{"compound": "rhombohedral RhMgBa3O6", "space_group": "R-3c", "method": "r²SCAN shifted to the HSE06 gap", "direct optical absorption onset E_onset at 10 μm⁻¹ [eV]": 1.83, "ideal solar cell efficiency for a 0.5 μm thick absorber with direct absorption only [%]": 19.2}
{"compound": "Rb2TlGaF6", "space_group": "Fm-3m", "method": "r²SCAN shifted to the HSE06 gap", "direct optical absorption onset E_onset at 10 μm⁻¹ [eV]": 6.16, "optical absorption coefficient for vertical transitions at a wavelength of 589 nm [per μm]": 0.00, "ideal solar cell efficiency for a 0.5 μm thick absorber with direct absorption only [%]": 0.0}
{"compound": "cubic UCeK2O6", "space_group": "Fm-3m", "method": "r²SCAN shifted to the HSE06 gap", "direct optical absorption onset E_onset at 10 μm⁻¹ [eV]": 4.25, "optical absorption coefficient for vertical transitions at a wavelength of 589 nm [per μm]": 0.00, "ideal solar cell efficiency for a 0.5 μm thick absorber with direct absorption only [%]": 0.0}
{"compound": "cubic Gd3Sb5O12", "space_group": "I-43m", "method": "r²SCAN shifted to the HSE06 gap", "direct optical absorption onset E_onset at 10 μm⁻¹ [eV]": 4.28, "optical absorption coefficient for vertical transitions at a wavelength of 589 nm [per μm]": 0.00, "ideal solar cell efficiency for a 0.5 μm thick absorber with direct absorption only [%]": 0.0}
{"compound": "cubic NiCdTl2F6", "space_group": "Fm-3m", "method": "r²SCAN+U shifted to the HSE06 gap", "direct optical absorption onset E_onset at 10 μm⁻¹ [eV]": 5.21, "optical absorption coefficient for vertical transitions at a wavelength of 589 nm [per μm]": 0.00, "ideal solar cell efficiency for a 0.5 μm thick absorber with direct absorption only [%]": 0.0}
{"compound": "orthorhombic TiLiRb2F6", "space_group": "Immm", "method": "r²SCAN+U shifted to the HSE06 gap", "direct optical absorption onset E_onset at 10 μm⁻¹ [eV]": 7.94, "optical absorption coefficient for vertical transitions at a wavelength of 589 nm [per μm]": 0.00, "ideal solar cell efficiency for a 0.5 μm thick absorber with direct absorption only [%]": 0.3}
{"compound": "cubic TiCu3LiS4", "space_group": "P-43m", "method": "r²SCAN shifted to the HSE06 gap", "direct optical absorption onset E_onset at 10 μm⁻¹ [eV]": 3.12, "optical absorption coefficient for vertical transitions at a wavelength of 589 nm [per μm]": 0.00, "ideal solar cell efficiency for a 0.5 μm thick absorber with direct absorption only [%]": 3.4}
{"compound": "cubic NpCoBa2O6", "space_group": "Fm-3m", "method": "r²SCAN+U shifted to the HSE06 gap", "direct optical absorption onset E_onset at 10 μm⁻¹ [eV]": 3.47, "optical absorption coefficient for vertical transitions at a wavelength of 589 nm [per μm]": 0.00, "ideal solar cell efficiency for a 0.5 μm thick absorber with direct absorption only [%]": 1.6}
{"compound": "cubic Li3SbO3", "space_group": "I-43m", "method": "r²SCAN shifted to the HSE06 gap", "direct optical absorption onset E_onset at 10 μm⁻¹ [eV]": 4.13, "optical absorption coefficient for vertical transitions at a wavelength of 589 nm [per μm]": 0.00, "ideal solar cell efficiency for a 0.5 μm thick absorber with direct absorption only [%]": 0.0}
{"compound": "vacancy-ordered double perovskite rubidium hexachlorotitanate", "space_group": "Fm-3m", "method": "r²SCAN+rVV10 shifted to the HSE06 gap", "direct optical absorption onset E_onset at 10 μm⁻¹ [eV]": 3.81, "optical absorption coefficient for vertical transitions at a wavelength of 589 nm [per μm]": 0.00, "ideal solar cell efficiency for a 0.5 μm thick absorber with direct absorption only [%]": 0.9}
{"compound": "cubic RhBaRbF6", "space_group": "F-43m", "method": "r²SCAN shifted to the HSE06 gap", "direct optical absorption onset E_onset at 10 μm⁻¹ [eV]": 8.02, "optical absorption coefficient for vertical transitions at a wavelength of 589 nm [per μm]": 0.00, "ideal solar cell efficiency for a 0.5 μm thick absorber with direct absorption only [%]": 0.0}
{"compound": "BaAg4Cu3F12", "space_group": "Im-3", "method": "r²SCAN shifted to the HSE06 gap", "direct optical absorption onset E_onset at 10 μm⁻¹ [eV]": 3.21, "optical absorption coefficient for vertical transitions at a wavelength of 589 nm [per μm]": 0.00, "ideal solar cell efficiency for a 0.5 μm thick absorber with direct absorption only [%]": 3.2}
{"compound": "cubic VSnRb2I6", "space_group": "Fm-3m", "method": "r²SCAN+U+rVV10 shifted to the HSE06 gap", "direct optical absorption onset E_onset at 10 μm⁻¹ [eV]": 3.35, "optical absorption coefficient for vertical transitions at a wavelength of 589 nm [per μm]": 0.00, "ideal solar cell efficiency for a 0.5 μm thick absorber with direct absorption only [%]": 3.2}
{"compound": "monoclinic PdMnRbCl6", "space_group": "Cm", "method": "r²SCAN+U+rVV10 shifted to the HSE06 gap", "direct optical absorption onset E_onset at 10 μm⁻¹ [eV]": 1.37, "ideal solar cell efficiency for a 0.5 μm thick absorber with direct absorption only [%]": 33.6}
{"compound": "orthorhombic RbFrAs3", "space_group": "Fmmm", "method": "r²SCAN+rVV10 shifted to the HSE06 gap", "direct optical absorption onset E_onset at 10 μm⁻¹ [eV]": 1.60, "ideal solar cell efficiency for a 0.5 μm thick absorber with direct absorption only [%]": 22.9}
{"compound": "cubic Pb3CaCs4F12", "space_group": "Im-3m", "method": "r²SCAN shifted to the HSE06 gap", "direct optical absorption onset E_onset at 10 μm⁻¹ [eV]": 5.11, "optical absorption coefficient for vertical transitions at a wavelength of 589 nm [per μm]": 0.00, "ideal solar cell efficiency for a 0.5 μm thick absorber with direct absorption only [%]": 0.0}